| crystal | symmetry | case | method | remark | direction-averaged hole mass from HSE06 [m_e] |
|---|---|---|---|---|---|
| Cd5Te4S | R3m | carriers: both | HSE06 with spin-orbit coupling where it matters, averaged at 300 K, over all directions | - | 0.36 |
| K5Na2Mg7H8F13 | P-4m2 | carriers: holes | HSE06 with spin-orbit coupling where it matters, averaged at 300 K, over all directions | - | 1.14 |
| NaYCu2O4 | I4/mmm | - | HSE06 with spin-orbit coupling where it matters, averaged at 300 K | without spin-orbit coupling | 0.64 |
| chalcopyrite CuAlSe2 | - | - | HSE06 with spin-orbit coupling where it matters, averaged at 300 K | - | 0.77 |